Computed values

formula; space group; theory; remark; ΔE_mix vs. P63/mmc Ru and P63/mmc Ir [meV atom⁻¹]
Ir7Ru; P-6m2; DFT-LDA; doubtful: it includes the strain energy of another functional's geometry; -25.40